Simulation summary

1. titanium interstitial in amorphous HfO2, in the +3 charge state, mean over the most stable site of each cell: r2SCAN (remark: this method missed its lab check; a learned potential made the glass) distance from Ti to its nearest atom 1.87 Å
2. [Au(C3H4N2)2]+ in water, linear, singlet, ligand bound by 2 ring N, protonated at ring N ×2; ligand, in any protonation state: imidazole: B3LYP-D4/C-PCM with no outer waters highest harmonic wavenumber 3593 cm-1
3. gas-phase dissociative ionization e⁻ + SiF3(hmds) → SiF2(hmds) + F⁺ + 2 e⁻, hmds: bis(trimethylsilyl)amido: B2GP-PLYP-D3(BJ)//ωB97X-D3(BJ) (remark: not checked against measurements) thermochemical threshold energy at 0 K 24.36 eV
4. zinc-blende InP (F-43m), S on P's site next to a vacancy of In, charge 0, spin 1, about Cs symmetry, nucleus: In with 4 P at 2.55 to 2.57 Å, 2.55 Å from the atom with the most spin, mean of 2 alike: PBEsol on HSE06 geometries (remark: the ground state is unsure; the isotropic part lacks core polarization) isotropic ¹¹⁵In hyperfine coupling a -32.9 MHz, axial ¹¹⁵In hyperfine coupling b (A∥ = a + 2b) 1.62 MHz
5. the reaction IrCl(CO)3* → Ir(CO)3* + Cl* on Ir(111) precovered with 6.8 Cl per nm², 1.03 nm² cell: rev-vdW-DF2 (remark: the barrier may be too high, as the path starts above the reactants' lowest state; the saddle has no imaginary mode on a rigid slab) Ir-Cl distance in the transition state (breaking bond) 3.47 Å, net Bader charge on the adsorbate in the transition state -0.20 e, zero-point correction to the forward barrier 0.00 eV
6. Si at the coincidence interface of Ru(0001) with TiN(001), one solute atom per 1.01 nm², matched at 16:11 surface cells, rotated by 4.3°, TiN strained by 3.1% and -0.2%: PBEsol (remark: the same calculation in r2SCAN missed its lab check; an idealized interface, with no sites tried inside the TiN) Rice-Wang change in the work of separation per solute atom (negative if embrittling) (solute on the TiN fracture surface) 2.55 eV
7. alpha-cristobalite SiO2 (101) surface carrying 4.9 × 10¹⁴ NH2/cm², band of the symmetric N-H stretch of weakly hydrogen-bonded NH2 bonded to Si (2 modes per cell) at the reacting site after the step N-H* + HfCl4 → N-HfCl3* + HCl, in-plane cell area of 1.6 nm²: PBEsol (remark: not checked against measurements; one of several forms of this termination; the product may have lower forms; rough, from few k-points) infrared intensity (per cell, summed over both in-plane directions) 480 km/mol
8. surface-hydroxylated α-Al2O3(0001) with bridge-bonded OH at an areal density of 15.3 nm⁻², gain peak (mostly the O-C stretch of CH3 bonded to O) in the infrared difference spectrum (after less before, reacting groups only, field normal to the surface, 20 cm-1 line width) of the step O-H* + SiPh(OMe)3 → O-SiPh(OMe)2* + MeOH, in-plane cell area of 1.4 nm²: r²SCAN+rVV10 (remark: such values missed their lab check in r2SCAN+rVV10; the product may have lower forms) harmonic wavenumber 1103 cm-1
9. Cu(dmap)2 adsorbed on Al-terminated θ-CuAl2(001) precovered with 1.1 dmap per nm², 1.83 nm² cell, dmap: 1-dimethylamino-2-propoxide: optB88-vdW//rev-vdW-DF2 (remark: the same calculation in rev-vdW-DF2 missed its lab check on clean surfaces; the surface itself rearranges; a bond is so stretched that an adsorbate may be little more than its pieces; the clean surface was searched harder than the layer; it binds differently on the clean surface) change in adsorption energy from the clean surface (positive if weaker) 0.35 eV
10. cubic W (Im-3m, No. 229), random distribution of Re on the W sublattice, defect-to-lattice-site ratio 6.0:100, frozen ions, orientationally averaged: LDA + Kubo-Greenwood on PBEsol geometries (remark: spin-orbit coupling, which is left out, would probably raise it) residual resistivity 2.7 μΩ cm, residual resistivity per defect concentration 0.45 μΩ cm per % of sites
11. amorphous Si40O70 cell representing SiOₓ at x = 1.75, reaction Si-Si + H2 → Si-H + H-Si of one molecule with one Si-Si bond, 2.37 Å bond (chosen for low TS and low product), Si attacked with 3 O and 1 Si neighbours, leaving Si with 3 O and 1 Si neighbours at 107°, 110° and 112° to the bond: r²SCAN+rVV10 (remark: barely checked against measurements; the glass is a bond-switching model; other bonds change too; probably about 0.2 eV too low, to judge by coupled cluster on molecules) transition-state energy (relative to the free gas and the empty glass) 2.31 eV, activation barrier (from the molecule's lowest state beside the bond) 2.43 eV
12. hexagonal AlN (P6_3mc, No. 186), primary knock-on aluminum atom, wurtzite-type, 192-atom supercell at 0 K, one trajectory, recoil atom 4-fold coordinated by N, launched with 88.7 eV along [-0.73 1 -0.27 -0.28], 43° from head-on with a bonding partner, N atom 3.5 Å along the launch line and 1.0 Å off it: r²SCAN molecular dynamics potential energy over the perfect crystal's (at 3.13 fs) 6.38 eV, potential energy over the perfect crystal's (at 4.96 fs) 11.56 eV, potential energy over the perfect crystal's (at 7.36 fs) 15.89 eV, potential energy over the perfect crystal's (at 10.92 fs) 31.73 eV, potential energy over the perfect crystal's (at 16.32 fs) 33.14 eV, potential energy over the perfect crystal's (at 24.09 fs) 34.42 eV